DFT results

A H atom occupying an O lattice site in PZT 50/50 (Pb$_2$ZrTiO$_6$) in R3m, no. 160 (at the 9b lattice site, whose 1 titanium and 1 zirconium neighbours lie at a mean distance of 2.05 Å) was studied in DD-RSH-CAM, where its H–Ti nearest-neighbour bond length for charge +1 equals 2.18 angstrom, its H dopant offset from the lattice site at q = +1 equals 0.09 angstrom, its H–Ti nearest-neighbour bond length for charge 0 equals 2.08 angstrom, its H dopant offset from the lattice site at q = 0 equals 0.07 angstrom, its H–Ti nearest-neighbour bond length for charge -1 equals 2.07 angstrom and its H dopant offset from the lattice site at q = -1 equals 0.57 angstrom.